DFT results

Sr2LaOsO6 (P21/c) by r2SCAN meta-GGA -> computed E_g 1.15 eV
Fr4TlIBr4 (P4mm, tetragonal) by the RPA on the volume (on PBEsol's orbitals) -> equilibrium volume V_0 within the random phase approximation (RPA) 40.12 Å^3/atom
CoMnF4 (Cmmm, orthorhombic) by HSE06 hybrid DFT -> volume per atom 12.5 Å^3/atom
Na3RhH4 (I4/mmm, tetragonal), gap: HSE06, wavelength: 589, thickness: 500 by r2SCAN with independent particles and HSE06's gap -> IPA optical dielectric constant 5.09
Re2OsIrB2 (P3m1), no spin by r2SCAN meta-GGA -> modulus of elasticity in shear 233 GPa, tensile modulus 580 GPa
aluminium vanadate (P21/c, monoclinic) by r2SCAN meta-GGA -> computed E_g (direct) 3.83 eV
SrTl (Pm-3m, cubic) by the RPA on formation and cohesion (on PBEsol's orbitals) -> RPA-calculated E_form -0.46 eV/atom, RPA cohesive energy 2.28 eV/atom
Cs2Mo3As3 (P-6m2) by HSE06 hybrid DFT -> computed E_g 0.00 eV
cadmium(II) hydroxide (Cm, monoclinic) by r2SCAN+rVV10 -> formation energy -1.19 eV/atom [lab value: Cd(OH)2 (P-3m1): formation enthalpy = -133.26 kcal/mol (298 K)]
U2NiSb4 (P-4m2, tetragonal) by DFT (PBE) -> formation energy -0.36 eV/atom
CeRuSn (C2/m, monoclinic) by r2SCAN meta-GGA -> volume per atom 22.9 Å^3/atom
Sr2FeO3F (P4/nmm) by r2SCAN+U+rVV10 -> formation energy -2.93 eV/atom